Computed values

crystal; space group; system; theory; remark; result
Ga₂Al₂NSb₃; P3m1; lattice parameters set to Ga₂Al₂NAs₃ values; LDA; -; theoretical E_gap 0.00 eV
Ti₂InTe₄; P2/m; -; MACE-MPA-0 (machine-learned potential); -; bulk modulus B0 23 GPa
EuCo₄P₃; P4/mmm; biaxially strained by +1% in the (001) plane; HSE06; -; "density of states N(E) averaged over approximately EF ± 0.2 eV 0.278 states/eV per atom; spin polarization around the Fermi energy 13.30 %; maximum atom-resolved spin moment 6.886 μ_B; strain energy per atom 2.666 meV per atom; avg. in-plane stress (+ = tension) 3.245 GPa"
HfTi₂N; Cmmm; -; r2SCAN; -; heat of formation -1.15 eV/atom
AsOF; P2₁/c; -; SevenNet-0+D3(BJ) (machine-learned potential); -; bulk modulus B0 16 GPa
Sr₃ZnO₄; Amm2; -; r2SCAN; doubtful: two programs disagree under PBEsol; heat of formation -2.44 eV/atom
RuIr; P3̄m1; biaxially strained by -3% in the (0001) plane; rev-vdW-DF2; -; ⟨vF⟩ 5.342 10⁵ m/s
HfPtIn₅; P4/mmm; -; HSE06; without LO-TO splitting; maximum zone-center phonon frequency (no LO-TO splitting) 170 cm^-1
FePd₂Ni₆; C2/m; -; AM05; -; net spin moment 0.81 μ_B/atom
TaAs₂; C2/m; -; SOGGA; -; cell volume per atom 17.5 Å3/atom
Ti₃Au; Pm3̄m; lattice parameters set to Ti₃Cu values; r2SCAN; -; "⟨dNN⟩ 2.802 Å; mean Au-site bond distance (CN = 12) 2.802 Å"
Al₄PAsBiSb; Pm; -; PET-MAD-S 1.6 (machine-learned potential); -; cell volume per atom 26.1 Å3/atom
C₅H₁₂Se₄; I4̄; -; DD-RSH-CAM; -; theoretical E_gap 6.17 eV
Ag₅Ge; Amm2; lattice parameters set to Ag₅Si values; PBEsol; -; theoretical E_gap 0.00 eV
HfZrGe2O8; Pm; -; r2SCAN; -; theoretical E_gap 4.46 eV
Pt7Cu; Fm-3m; at 2.5 GPa; r2SCAN; -; density of states N(E) averaged over approximately EF ± 0.2 eV 1.153 states/eV per atom
BaSrScNbO₆; R3; -; MACE-MPA-0 (machine-learned potential); -; heat of formation -3.22 eV/atom
CsAlSe2; C2/c; -; SOGGA; -; conduction-band effective mass 0.26 m_0
MoBiF₆; R3̄; -; MACE-MPA-0 (machine-learned potential); -; lowest zone-centre optic mode frequency (negative when imaginary) 89.28 cm^-1
Mg₂Al; Cmcm; -; EAM (force field); -; cell volume per atom 21.7 Å3/atom
Mo₆SnPb; Pm3̄; biaxially strained by -0.75% in the (001) plane; PBEsol; -; "density of states N(E) averaged over approximately EF ± 0.2 eV 0.584 states/eV per atom; strain energy per atom 2.727 meV per atom; avg. in-plane stress (+ = tension) -3.509 GPa"
C₁₂H₈AgN₅O₃; C2; at p = 1.5 GPa; r²SCAN+D3(BJ); -; "distance from H to its farthest first-shell neighbor 1.081 Å; relative volume change -7.725 %"
TiFe₂Al; P4/mmm; biaxially strained by -0.75% in the (100) plane; PBEsol; -; "c-axis length 5.676 Å; ρ 6.529 g/cm³; ⟨dNN⟩ 2.487 Å; shortest Fe–neighbor distance in the first coordination shell 2.486 Å; distance from Fe to its farthest first-shell neighbor 2.491 Å; relative change in the (100) interplanar spacing 0.595 %"
Mn₅In; Cmmm; +1% axial strain in the [010] direction; PBEsol; -; cell volume per atom 12.3 Å3/atom